Computed values

Calculations on the magnesium mercury zinc selenide Mg₂HgZnSe₄ in P4̄m2 with PET-MAD-S 1.6 (machine-learned potential) yield a formation energy of -1.0 eV/atom.
With HSE06, we obtain for Be3PbS3Se in P3m1 a formation energy of -0.8 eV/atom.
With PET-MAD-S 1.6 (machine-learned potential), we obtain for ordered Sr₀.₅Ca₁.₅Ga in P4mm a formation energy of -0.3 eV/atom.
Calculations on Cs2HgTe in Fm-3m with PET-OMat-S+D3(BJ) (machine-learned potential) yield a formation energy of -0.8 eV/atom.
With r²SCAN+rVV10, we obtain for Pt3Cd in P-6m2 a formation energy of -0.1 eV/atom.
Calculations on MgLa2SiO6 in I4/m with HSE06 (remark: doubtful: it includes the strain energy of another functional's geometry) yield a formation energy of -3.3 eV/atom.
Calculations on Au₂Ge₂BiSb in Pm with PBEsol yield a formation energy of 0.0 eV/atom.
Calculations on NaBaAgHfSe₄ in I4̄ with r2SCAN yield a formation energy of -1.4 eV/atom.
Calculations on RbIO₃ in Pmn2₁ with mBEEF yield a formation energy of -1.2 eV/atom.
With optB86b-vdW, we obtain for Ga7P6As in R3m (remark: doubtful: it includes the strain energy of another functional's geometry) a formation energy of -0.4 eV/atom.
With PBEsol, we obtain for the W-Ir compound W₇Ir in Pm3̄ a formation energy of 0.0 eV/atom.
Calculations on the Ru-Rh-Ni-Al compound Ru₂RhNiAl₄ in Pmm2 with vdW-DF2 yield a formation energy of -0.8 eV/atom.